r2SCAN gives a Ga atom (bonded to 4 O at 1.81 to 1.91 Å) in a-InGaZnO4 at a low density of 5.53 g/cm³ (pristine structure from quench run 5) (remark: such values missed their lab check; a learned potential made the glass) a ⁷¹Ga C_Q of 16.7 MHz and an asymmetry parameter η of the electric field gradient tensor of 0.71.

LAK on r2SCAN geometries predicts that a Ga atom (bonded to 5 O at 1.87 to 2.06 Å) in amorphous indium gallium zinc oxide with an atomic ratio of In:Ga:Zn = 1:3:2 (pristine structure from quench run 3) (remark: such values missed their lab check; a learned potential made the glass) has a ⁷¹Ga C_Q of -14.7 MHz.

LAK on r2SCAN geometries gives a Ga atom (bonded to 4 O at 1.83 to 1.89 Å) (the 3rd highest in coupling of 3 such) in amorphous indium gallium zinc oxide with an atomic ratio of In:Ga:Zn = 2:1:1 (pristine structure from quench run 6) (remark: such values missed their lab check; a learned potential made the glass) a ⁷¹Ga C_Q of 9.8 MHz.

r2SCAN gives a Ga atom (bonded to 4 O at 1.84 to 1.91 Å) (the lower in coupling of 2 such) in amorphous indium gallium zinc oxide with an atomic ratio of In:Ga:Zn = 1:3:6 (pristine structure from quench run 3) (remark: such values missed their lab check; a learned potential made the glass) a ⁷¹Ga C_Q of -4.9 MHz and an asymmetry parameter η of the electric field gradient tensor of 0.25.

LAK on r2SCAN geometries predicts that a Ga atom (bonded to 5 O; to 4 O without the defect; 3.28 Å from the defect) at an O vacancy holding one H (charge +1; as H on metal; the missing O was bonded to 3 Ga; nearest metals Ga at 1.7 Å, Ga at 2.7 Å, Zn at 3.2 Å, Ga at 3.3 Å and Zn at 3.5 Å) in amorphous indium gallium zinc oxide with an atomic ratio of In:Ga:Zn = 1:2:1 (remark: such values missed their lab check; a learned potential made the glass) has a ⁷¹Ga C_Q of 22.2 MHz.